First-principles data

AgCu3Ni2Sn2 (Pm), (001) biaxial strain, ε = +2% / r2SCAN meta-GGA / electronic DOS in a window of about ±0.2 eV centered on the Fermi energy: 0.430 states/eV per atom / energy difference ΔE with respect to the unstrained lattice: 7.236 meV per atom / mean in-plane stress σ∥ (positive = tensile): 3.875 GPa
Al3N2Sb (P3m1) / LAK / electronic DOS in a window of about ±0.2 eV centered on the Fermi energy: 0.154 states/eV per atom
C54 TiSi2 (Fddd) / DFT (PBEsol) / electronic DOS in a window of about ±0.2 eV centered on the Fermi energy: 0.368 states/eV per atom
CdSrCrBiSe6 (F-43m) / DFT (PBE) / electronic DOS in a window of about ±0.2 eV centered on the Fermi energy: 0.954 states/eV per atom / spin polarization P close to the Fermi level: 30.21 % / largest on-site spin moment: 2.494 μ_B
Ti2WSi2Ge4 (C2), uniaxially strained by +0.8% along [010] / DFT (PBEsol) / electronic DOS in a window of about ±0.2 eV centered on the Fermi energy: 0.304 states/eV per atom / energy difference ΔE with respect to the unstrained lattice: 0.802 meV per atom / uniaxial stress σ (positive in tension): 2.291 GPa
Hf2Zr2WC5 (R-3m), (0001) biaxial strain, ε = +0.5% / DFT (PBE) / electronic DOS in a window of about ±0.2 eV centered on the Fermi energy: 0.227 states/eV per atom
VSnS4 (P-3m1), uniaxially strained by +0.5% along [1-100] / optB88-vdW / electronic DOS in a window of about ±0.2 eV centered on the Fermi energy: 0.332 states/eV per atom / spin polarization P close to the Fermi level: 89.48 % / largest on-site spin moment: 1.208 μ_B
LaCu2 (P6/mmm) / PBE+SOC / electronic DOS in a window of about ±0.2 eV centered on the Fermi energy: 0.655 states/eV per atom / Fermi velocity averaged over the Fermi surface: 5.108 10⁵ m/s
Fe2O3 (R-3c), (10-10) biaxial strain, ε = +1.5% / DFT (PBEsol) / electronic DOS in a window of about ±0.2 eV centered on the Fermi energy: 0.705 states/eV per atom / largest on-site spin moment: 0.942 μ_B / energy difference ΔE with respect to the unstrained lattice: 1.589 meV per atom / mean in-plane stress σ∥ (positive = tensile): 4.349 GPa; vs observed: unstrained Fe2O3 (α, R-3c): ordered moment = 4.9 μB (for Fe, 4.2 K)
V6PtPd (Pm-3) / DFT (PBEsol) / electronic DOS in a window of about ±0.2 eV centered on the Fermi energy: 1.400 states/eV per atom / polycrystalline shear modulus in the Voigt-Reuss-Hill approximation: 96.88 GPa / E_VRH: 254.6 GPa / C11: 407.9 GPa / C12: 138.1 GPa / C44: 77.45 GPa
SbVO4 (Cmmm) / revPBE / electronic DOS in a window of about ±0.2 eV centered on the Fermi energy: 0.452 states/eV per atom / spin polarization P close to the Fermi level: 82.15 % / largest on-site spin moment: 1.682 μ_B
Hf4CdAlC2 (P-6m2) / DFT (PBE) / electronic DOS in a window of about ±0.2 eV centered on the Fermi energy: 0.448 states/eV per atom
Sr2NbWO6 (P4/m), at 8 GPa / r2SCAN+rVV10 / electronic DOS in a window of about ±0.2 eV centered on the Fermi energy: 0.233 states/eV per atom
Au2InAs (Pmn21) / TPSS / electronic DOS in a window of about ±0.2 eV centered on the Fermi energy: 0.351 states/eV per atom
B4AlP4As (Imm2) / PBE+D3(BJ) / electronic DOS in a window of about ±0.2 eV centered on the Fermi energy: 0.126 states/eV per atom
RuPd2Ni3Si3 (Amm2) / r2SCAN meta-GGA / electronic DOS in a window of about ±0.2 eV centered on the Fermi energy: 0.441 states/eV per atom